Simulation summary

amorphous B70N30 at 2.633 g/cm³ | r²SCAN+rVV10 (remark: a learned potential made the glass) | average coordination number Z: 4.31 | average bond length d$_{avg}$: 1.655 Å | formation energy per atom (E$_{form}$): -0.381 eV atom⁻¹ | hydrostatic stress (compression positive): -0.73 GPa